Within AM05, zincblende cadmium(II) selenide is found to have an energy relative to the wurtzite structure of -1.28 meV/atom.
beta-beryllia was studied in Tersoff (force field), where its energy relative to the wurtzite structure equals 162.8 meV/atom.
Within r²SCAN, ZnTe [F-43m] is found to have an energy relative to the wurtzite structure of -6.02 meV/atom.
Within PBE+D3, β-carborundum (remark: doubtful: it includes the strain energy of another functional's geometry) is found to have an energy relative to the wurtzite structure of -5.10 meV/atom.